crystal; space group; case; functional; remark; result
ZrNiGa; P-62m, #189; r2SCAN-relaxed structure; r2SCAN; -; average Fermi velocity 4.24 ×10⁵ m/s
a-InGaZnO (In:Ga:Zn = 1:3:2); -; "Ga atom (bonded to 4 O; 3.83 Å from the defect) at an O vacancy (charge 0; the missing O was bonded to 2 In, 1 Ga and 1 Zn; nearest metals In at 1.4 Å, Ga at 1.6 Å, In at 2.5 Å, Zn at 2.6 Å and Ga at 3.7 Å)"; r2SCAN; "not checked against measurements; a learned potential made the glass; with the core hole its sign may differ"; "initial-state contribution to the Ga 1s binding energy shift from the average over Ga atoms in the defect-free film 0.23 eV; defect-induced initial-state shift in the Ga 1s binding energy of the same atom 0.07 eV"
amorphous-phase Al2O3, θ(F) = 7.2 nm⁻²; -; reaction Al(acac)* + F* + Hacac(g) → Al(acac)2* + HF(g) at a top Al atom (originally bonded to 2 O and 2 F), simulation cell with a 1.11 nm² cross-section parallel to the surface; RPBE//r2SCAN+rVV10; "not checked against measurements; crowded by its periodic images; one patch of a glass that a learned potential made; the surface is metastable, as it has a lower form"; reaction energy for uptake of the ligand 1.34 eV
gaseous HfCl(NMe2)2⁻; -; anion of: chlorobis(dimethylamido)hafnium; ωB97M-V//ωB97X-D3(BJ); -; spin degeneracy of the electronic ground state 1
α-cristobalite SiO2(101) with 4.9 Q3 silanols (single Si-OH) per nm²; -; "reaction O-Hf(NEtMe)3* + H2O + H2O → O-Hf(NEtMe)2(OH)* + HNEtMe + H2O (co-reactant's ligand exchange; following O-H* + Hf(NEtMe)4 → O-Hf(NEtMe)3* + HNEtMe; the grafted Hf is bonded to one O and one OH of the surface), cell cross-section 1.63 nm² parallel to the surface"; r2SCAN+rVV10; -; "zero-point vibrational energy (ZPVE) correction to the barrier height, measured from the adsorbed state -0.12 eV; ΔE_ZPE of the TS with respect to the separated reactants 0.10 eV; zero-point correction to the co-adsorption energy of both molecules before reaction 0.22 eV; zero-point vibrational energy (ZPVE) correction to the reaction energy between separated reactants and separated products 0.08 eV"
gas-phase dissociative ionization e⁻ + BHMe2 → BHMe⁺ + CH3 + 2 e⁻; -; -; CCSD(T)//ωB97X-D3(BJ); not checked against measurements; thermochemical threshold at 0 K 11.40 eV
amorphous In-Zn oxide (In:Zn = 1:1); -; "O atom (neighbours Zn at 1.99 Å (which has 4 O), Zn at 2.07 Å (4 O), In at 2.18 Å (6 O), In at 2.26 Å (4 O); 2.71 Å from the defect) at an O vacancy (charge +1; the missing O was bonded to 2 In and 1 Zn; nearest metals In at 2.0 Å, Zn at 2.1 Å, In at 2.2 Å, In at 3.1 Å and In at 3.3 Å)"; r2SCAN; "a learned potential made the glass; it may ionize in a larger cell; this form is never the stable one in HSE06"; "s-orbital spin population in the atom's PAW sphere 0.005 electrons; p component of the local spin magnetization in the PAW sphere 0.058 electrons"
hexagonal La2O3; -; F-for-O substitution, charge +1, on the O site with 6 La at 2.73 Å, atom: O with 4 La at 2.31 to 2.46 Å, 5.1 Å from the defect; r2SCAN; -; "net Bader charge on O in the ground state -1.36 e; change in O Bader charge relative to the perfect crystal 0.00 e"
IrHF3⁻(g) → IrF3⁻(g) + H(g); -; -; ωB97M-V//ωB97X-D3(BJ); "not checked against measurements; a ground state's spin is unsure"; dissociation energy (T = 0 K) 3.29 eV
hydrolytic cleavage of the silicon–oxygen bond of the SiO2 model compound Si(OH)2F-OSi(OH)3 facilitated by aqueous H3PO4; -; explicit solvation by 3 further H2O, 1 mol dm⁻³ etchant, by an associative mechanism; PBE0-D3(BJ)/SMD//B3LYP-D4; this method missed its lab check; "Gibbs energy change ΔG for forming the prereaction complex from the separated reactants at 25 °C 7.5 kJ/mol; first transition-state free energy referenced to the reactants at infinite separation (silicon–oxygen bond formation, 25 °C) 41.1 kJ/mol; ΔG(INT1, adduct) at 25 °C relative to separated reactants 32.6 kJ/mol; second-intermediate free energy referenced to the free reactants (adduct, 25 °C) 44.6 kJ/mol; ΔG of the product complex vs. separated reactants (25 °C) 11.0 kJ/mol"
a shorted capacitor of polar (Pca21) Hf0.5Zr0.5O2 (001) between W(110) electrodes; -; 8 cation planes thick, ordered alloy, bcc W strained to fit the film, abrupt single-domain model, polarization counted from cubic fluorite, with 1/2 O added and 1/2 H added for each outermost cation at its top interface, polarized toward the top interface, planes counted from the interface that the polarization points away from; r2SCAN+rVV10; not checked against measurements; "g(E_F) for cation layer 1 0.094 per eV per cation; g(E_F) for cation layer 2 0.0056 per eV per cation; g(E_F) for cation layer 3 0.00028 per eV per cation; g(E_F) for cation layer 4 2.3e-05 per eV per cation; g(E_F) for cation layer 5 2.5e-05 per eV per cation; g(E_F) for cation layer 6 0.00027 per eV per cation"
low-density amorphous structure of InGaZnO4 at 5.53 grams per cubic centimetre; -; "Ga atom (bonded to 4 O; 3.78 Å from the defect) at an O vacancy holding two H (charge +2; as one H on metal and a hydroxyl; the missing O was bonded to 2 In and 1 Zn; nearest metals In at 2.1 Å, In at 2.1 Å, Zn at 2.6 Å, Zn at 3.6 Å and Zn at 3.6 Å)"; r2SCAN; "not checked against measurements; a learned potential made the glass; without the cell's charged background, about 0.2 eV higher per unit of positive charge; with the core hole its sign may differ"; "initial-state contribution to the Ga 1s binding energy shift from the average over Ga atoms in the defect-free film -0.31 eV; defect-induced initial-state shift in the Ga 1s binding energy of the same atom 0.01 eV"
polar orthorhombic (Pca21) ZrO2 with Si on 3.12% of the cation sites; -; stress-free, one quasi-random Zr31SiO64 cell; PBEsol; not checked against measurements; mean electronic dielectric constant 5.47
bare Pnma-NiSi(010) (shortest cell edge along b); -; Cl atom (bonded to Ta, and to Si of the surface) of intact adsorbed TaCl5, surface coverage 0.89 nm⁻²; r2SCAN ΔSCF on r2SCAN+rVV10 geometries; "its lab check passed, but had no case like this; the thin slab distorts; the surface is metastable, as it has a lower form; at best metastable, as a reacted form is lower"; Cl 2p3/2 binding energy (referenced to the Fermi level, calibrated to one measured line) 199.41 eV
cubic CeO2; -; Mg-for-Ce substitution; r2SCAN with HSE06 band edges; -; "ZPL of the conduction-band-to-defect transition (initial charge state +1) 2.44 eV; Franck–Condon relaxation energy on electron trapping by the +1 charge state 0.78 eV; mean phonon energy ħω for electron capture at q = +1 72 meV; Huang–Rhys factor S (lower bound, electron capture, q = +1) 10.8; classical activation energy for non-radiative electron capture by a centre of charge +1 0.88 eV; FWHM at room temperature of the luminescence from electron capture by a centre of charge +1 0.60 eV"
Si0.5Ge0.5(100)-(2×1), with one H on each dimer atom; -; reaction Si-H* + TiCl4 → Si-TiCl3* + HCl (ligand exchange on a hydrogen-ended surface), 1.22 nm² cell; HSE06-D3(BJ)//r2SCAN+rVV10; "not checked against measurements; one random arrangement of the alloy"; "forward reaction barrier from the adsorbed state 1.44 eV; saddle-point energy relative to the separated reactants 0.84 eV; energy barrier of the reverse surface reaction, from adsorbed products 0.31 eV; overall energy barrier including desorption (largest rise from any state to a later one) 1.44 eV"